At the LDA level, the point defect Pt_Ni in double perovskite WNiCa2O6 (1 in every 4 substituted) (remark: doubtful: the moment doesn't fit the electron count, so bands are partly filled on this k-mesh) shows a total magnetization of the cell of 5.691 μB and a maximum site-projected spin moment of 1.491 μB.